DFT results

Q: What does PBEsol give for LiCuSb [F-43m]?
A: The ρ_ph(300 K) along the highest-conductivity axis, with SOC is 8.41 micro-ohm cm, the maximum-to-minimum directional resistivity ratio including the spin-orbit interaction is 1.00, the phonon contribution to the resistivity at 77 K (Ziman formula, spin-orbit effects included) is 1.32 micro-ohm cm, the phonon-limited (1/ρ)(dρ/dT) at room temperature (with SOC) is 0.368 % per K, the Drude scattering time τ at room temperature (with SOC) is 14.0 fs and the plasma frequency (PBEsol+SOC) is 6.45 eV.